Task: estimate the r2SCAN+rVV10 result for GeSiTaZr in #25.
Answer: calculated E_g 0.00 eV

Task: estimate the HSE03 result for PbZrO3 (lead zirconium oxide) in #99 (constrained to the PbTiO3 lattice).
Answer: calculated E_g 2.91 eV

Q: What does GW (G₀W₀@PBE) give for cubic O3PbTi (optimized from Pm-3m input geometry)?
A: The calculated E_g is 2.82 eV.

Q: What does HSE06@PBE give for PbB2GeO6 in R-3?
A: The calculated E_g is 5.21 eV.

Task: estimate the B3LYP result for In2GaAlAs4 (indium gallium aluminum arsenide) in #111.
Answer: calculated E_g 1.17 eV

Task: estimate the r2SCAN meta-GGA result for Ni3Sn2Sb2 (nickel tin antimonide) in #12 (uniaxially strained by +1.5% along [001]).
Answer: calculated E_g 0.00 eV

Task: estimate the PBE0 result for Ba3HfTi2O9 (barium hafnium titanium oxide) in #65.
Answer: calculated E_g 4.33 eV

Task: estimate the r2SCAN meta-GGA result for PbAl2ZrO6 in R32.
Answer: calculated E_g 2.40 eV

Q: What does DFT-LDA give for cubic SbNa3 in Fm-3m?
A: The calculated E_g is 0.37 eV.
As measured, SbNa3 (α, P63/mmc) has a band gap of 1.1 eV.

Q: What does vdW-DF2 give for Ru2B3 (ruthenium boride) in #194?
A: The calculated E_g is 0.00 eV.

Q: What does DFT-LDA give for Ag2MgO4Si in #82?
A: The calculated E_g is 0.56 eV.

Task: estimate the DFT (PBE) result for Ti3NbN4 (titanium niobium nitride) in #65 (constrained to the Zr3NbN4 lattice).
Answer: calculated E_g 0.00 eV